Simulation summary

HSE06 on r2SCAN geometries gives an O atom (bonded to 1 In and 2 Ga; 2.67 Å from the defect) at an O vacancy (charge 0; the missing O was bonded to 2 In and 1 Ga; nearest metals Ga at 1.5 Å, In at 1.7 Å, In at 2.5 Å, Ga at 2.8 Å and Zn at 3.1 Å) in amorphous oxide with a metal composition of In:Ga:Zn = 2:3:1 (remark: such values missed their lab check; a learned potential made the glass) a quadrupole coupling C_Q of ¹⁷O of 5.82 MHz.

r²SCAN predicts that an O atom (bonded to 4 Zn; 3.29 Å from the defect) at interstitial H (charge +1; as a hydroxyl; nearest metals Zn at 2.4 Å, Zn at 2.5 Å, Zn at 2.5 Å, Zn at 2.6 Å and Zn at 2.6 Å) in amorphous In-Zn oxide (In:Zn = 1:5) (remark: such values missed their lab check; a learned potential made the glass; includes a lasting rearrangement of the glass) has a quadrupole coupling C_Q of ¹⁷O of -2.33 MHz and a field-gradient asymmetry η of 0.62.

HSE06 on r2SCAN geometries gives an O atom (bonded to 3 Ga; 2.84 Å from the defect) at an O vacancy holding two H (charge 0; as two H on metals; the missing O was bonded to 2 Ga and 1 Zn; nearest metals Ga at 1.7 Å, Ga at 1.9 Å, Zn at 2.0 Å, Ga at 3.0 Å and Ga at 3.2 Å) in a-Ga-Zn-O (cation ratio Ga:Zn = 5:1) (remark: such values missed their lab check; a learned potential made the glass) a quadrupole coupling C_Q of ¹⁷O of 6.22 MHz.

r²SCAN gives an O atom (bonded to 3 In and 1 Zn at 2.02 to 2.29 Å) in a-In-Zn-O (cation ratio In:Zn = 5:1) (defect-free, quenched sample 6) (remark: such values missed their lab check; a learned potential made the glass) a quadrupole coupling C_Q of ¹⁷O of 3.54 MHz and a field-gradient asymmetry η of 0.01.

r²SCAN predicts that an O atom (bonded to 2 Ga and 1 Zn; to 2 Ga and 2 Zn without the defect; 2.93 Å from the defect) at an O vacancy holding two H (charge 0; as two H on metals; the missing O was bonded to 1 In, 1 Ga and 1 Zn; nearest metals Zn at 2.1 Å, Ga at 2.2 Å, In at 2.6 Å, Ga at 2.8 Å and Zn at 3.1 Å) in amorphous oxide with a metal composition of In:Ga:Zn = 1:4:1 (remark: such values missed their lab check; a learned potential made the glass) has a quadrupole coupling C_Q of ¹⁷O of 4.79 MHz and a field-gradient asymmetry η of 0.14.

r²SCAN gives an O atom (bonded to 3 In and 1 Zn; 3.36 Å from the defect) at an O vacancy holding one H (charge -1; as H on metal; the missing O was bonded to 4 In; nearest metals In at 1.7 Å, In at 1.8 Å, In at 2.2 Å, In at 2.4 Å and Zn at 3.2 Å) in amorphous oxide with a metal composition of In:Ga:Zn = 5:1:3 (remark: such values missed their lab check; a learned potential made the glass; it may ionize in a larger cell; metals trap two of the electrons, and in HSE06 such forms are almost never as stable as charge +1) a quadrupole coupling C_Q of ¹⁷O of 1.32 MHz and a field-gradient asymmetry η of 0.57.

r²SCAN predicts that an O atom (bonded to 2 In and 1 Ga at 1.85 to 2.19 Å) in amorphous oxide with a metal composition of In:Ga:Zn = 3:2:1 (defect-free, quenched sample 5) (remark: such values missed their lab check; a learned potential made the glass) has a quadrupole coupling C_Q of ¹⁷O of 2.75 MHz and a field-gradient asymmetry η of 0.75.

r²SCAN gives an O atom (bonded to 3 In and 1 Zn; 2.71 Å from the defect) at an O vacancy holding two H (charge +2; as one H on metal and a hydroxyl; the missing O was bonded to 4 In; nearest metals In at 1.9 Å, In at 2.0 Å, In at 2.4 Å, In at 2.6 Å and In at 3.3 Å) in a-In-Zn-O (cation ratio In:Zn = 2:1) (remark: such values missed their lab check; a learned potential made the glass; includes a lasting rearrangement of the glass) a quadrupole coupling C_Q of ¹⁷O of 1.71 MHz and a field-gradient asymmetry η of 0.65.

r²SCAN gives an O atom (bonded to 3 Ga; 3.34 Å from the defect) at an O vacancy (charge +2; the missing O was bonded to 3 Ga; nearest metals Ga at 1.9 Å, Ga at 2.2 Å, Ga at 2.6 Å, In at 2.8 Å and Ga at 3.1 Å) in a-In-Ga-O (cation ratio In:Ga = 1:2) (remark: such values missed their lab check; a learned potential made the glass; includes a lasting rearrangement of the glass) a quadrupole coupling C_Q of ¹⁷O of 5.30 MHz and a field-gradient asymmetry η of 0.12.

r²SCAN predicts that an O atom (bonded to 1 In and 2 Zn at 1.91 to 1.99 Å) in amorphous oxide with a metal composition of In:Ga:Zn = 2:1:2 (defect-free, quenched sample 6) (remark: such values missed their lab check; a learned potential made the glass) has a quadrupole coupling C_Q of ¹⁷O of 5.20 MHz and a field-gradient asymmetry η of 0.63.

r²SCAN gives an O atom (bonded to 3 Zn; 3.58 Å from the defect) at interstitial H (charge +1; as a hydroxyl; nearest metals Zn at 2.3 Å, Zn at 2.4 Å, Zn at 2.5 Å, Ga at 2.8 Å and Zn at 2.8 Å) in amorphous oxide with a metal composition of In:Ga:Zn = 1:3:6 (remark: such values missed their lab check; a learned potential made the glass) a quadrupole coupling C_Q of ¹⁷O of 4.39 MHz and a field-gradient asymmetry η of 0.30.

HSE06 on r2SCAN geometries gives an O atom (bonded to 3 Ga; 2.55 Å from the defect) at an O vacancy (charge +2; the missing O was bonded to 3 Ga; nearest metals Ga at 2.2 Å, Ga at 2.6 Å, Ga at 2.9 Å, Ga at 3.1 Å and Ga at 3.1 Å) in a-In-Ga-O (cation ratio In:Ga = 1:5) (remark: such values missed their lab check; a learned potential made the glass) a quadrupole coupling C_Q of ¹⁷O of 6.91 MHz.

HSE06 on r2SCAN geometries gives an O atom (bonded to 1 In and 3 Zn; 3.47 Å from the defect) at interstitial H (charge -1; as a hydroxyl; nearest metals Zn at 2.4 Å, Zn at 2.4 Å, In at 2.6 Å, In at 2.7 Å and Zn at 2.7 Å) in a-In-Zn-O (cation ratio In:Zn = 1:2) (remark: such values missed their lab check; a learned potential made the glass; it may ionize in a larger cell; metals trap two of the electrons, and in HSE06 such forms are almost never as stable as charge +1; includes a lasting rearrangement of the glass) a quadrupole coupling C_Q of ¹⁷O of -3.01 MHz.

HSE06 on r2SCAN geometries gives an O atom (bonded to 1 In and 2 Ga; 3.48 Å from the defect) at an O vacancy holding two H (charge 0; as two H on metals; the missing O was bonded to 2 Ga and 1 Zn; nearest metals Zn at 1.7 Å, Ga at 1.9 Å, Ga at 2.1 Å, Ga at 3.1 Å and Zn at 3.3 Å) in amorphous oxide with a metal composition of In:Ga:Zn = 1:2:1 (remark: such values missed their lab check; a learned potential made the glass) a quadrupole coupling C_Q of ¹⁷O of 5.18 MHz.

LAK on r2SCAN geometries predicts that an O atom (bonded to 2 Ga and 1 Zn; 2.84 Å from the defect) at an O vacancy (charge +2; the missing O was bonded to 1 Ga and 2 Zn; nearest metals Ga at 2.3 Å, Zn at 2.4 Å, Zn at 2.9 Å, Ga at 2.9 Å and Ga at 3.1 Å) in a-Ga-Zn-O (cation ratio Ga:Zn = 1:1) (remark: such values missed their lab check; a learned potential made the glass) has a quadrupole coupling C_Q of ¹⁷O of 4.39 MHz.

LAK on r2SCAN geometries gives an O atom (bonded to 4 In; 3.48 Å from the defect) at interstitial H (charge -1; as a hydroxyl; nearest metals In at 2.5 Å, In at 2.7 Å, In at 2.9 Å, In at 2.9 Å and In at 3.1 Å) in In2O3 (amorphous) (remark: such values missed their lab check; a learned potential made the glass; the structure isn't a minimum in HSE06; it may ionize in a larger cell; metals trap two of the electrons, and in HSE06 such forms are almost never as stable as charge +1) a quadrupole coupling C_Q of ¹⁷O of 2.66 MHz.

r²SCAN predicts that an O atom (bonded to 1 Ga and 2 Zn at 1.81 to 1.93 Å) in amorphous Ga-Zn oxide (Ga:Zn = 1:2) (defect-free, quenched sample 6) (remark: such values missed their lab check; a learned potential made the glass; the sign means little, as η is near 1) has a quadrupole coupling C_Q of ¹⁷O of 4.21 MHz and a field-gradient asymmetry η of 0.90.

LAK on r2SCAN geometries gives an O atom (bonded to 2 In and 2 Zn; 3.39 Å from the defect) at an O vacancy with one H 3.6 Å away (charge -1; as H on metal; the missing O was bonded to 1 In and 3 Zn; the metals nearest to the vacant site are In at 2.0 Å, Zn at 2.1 Å, In at 2.4 Å, In at 2.6 Å and Zn at 3.1 Å) in a-In-Zn-O (cation ratio In:Zn = 1:1) (remark: such values missed their lab check; a learned potential made the glass; it may ionize in a larger cell; metals trap two of the electrons, and in HSE06 such forms are almost never as stable as charge +1) a quadrupole coupling C_Q of ¹⁷O of -3.43 MHz.

LAK on r2SCAN geometries gives an O atom (bonded to 2 In, 1 Ga and 1 Zn; 3.08 Å from the defect) at interstitial H (charge -1; as a hydroxyl; nearest metals In at 2.3 Å, Zn at 2.3 Å, Zn at 2.6 Å, In at 2.7 Å and In at 2.8 Å) in amorphous In-Ga-Zn oxide (In:Ga:Zn = 3:1:1) (remark: such values missed their lab check; a learned potential made the glass; it may ionize in a larger cell; metals trap two of the electrons, and in HSE06 such forms are almost never as stable as charge +1) a quadrupole coupling C_Q of ¹⁷O of -2.30 MHz.

HSE06 on r2SCAN geometries gives an O atom (bonded to 4 In at 2.12 to 2.40 Å) in amorphous oxide with a metal composition of In:Ga:Zn = 4:1:1 (defect-free, quenched sample 5) (remark: such values missed their lab check; a learned potential made the glass) a quadrupole coupling C_Q of ¹⁷O of -3.58 MHz.

r²SCAN gives an O atom (bonded to 4 In at 2.06 to 2.25 Å) in amorphous In-Ga-Zn oxide (In:Ga:Zn = 10:1:1) (defect-free, quenched sample 5) (remark: such values missed their lab check; a learned potential made the glass; the sign means little, as η is near 1) a quadrupole coupling C_Q of ¹⁷O of 1.50 MHz and a field-gradient asymmetry η of 0.92.

LAK on r2SCAN geometries gives an O atom (bonded to 3 In and 1 Ga; 3.56 Å from the defect) at an O vacancy holding two H (charge +2; as one H on metal and a hydroxyl; the missing O was bonded to 3 In and 1 Ga; nearest metals Ga at 2.0 Å, In at 2.1 Å, In at 2.2 Å, In at 2.4 Å and In at 3.6 Å) in a-In-Ga-O (cation ratio In:Ga = 3:1) (remark: such values missed their lab check; a learned potential made the glass) a quadrupole coupling C_Q of ¹⁷O of -2.16 MHz.

LAK on r2SCAN geometries gives an O atom (bonded to 3 In and 1 Ga; 3.72 Å from the defect) at interstitial H (charge +1; as a hydroxyl; nearest metals In at 2.3 Å, In at 2.6 Å, In at 2.7 Å, In at 2.7 Å and Ga at 3.0 Å) in a-In-Ga-O (cation ratio In:Ga = 2:1) (remark: such values missed their lab check; a learned potential made the glass; the sign means little, as η is near 1) a quadrupole coupling C_Q of ¹⁷O of 2.88 MHz.

r²SCAN predicts that an O atom (bonded to 4 Ga at 1.84 to 2.10 Å) in Ga2O3 (amorphous) (defect-free, quenched sample 6) (remark: such values missed their lab check; a learned potential made the glass) has a quadrupole coupling C_Q of ¹⁷O of -2.91 MHz and a field-gradient asymmetry η of 0.66.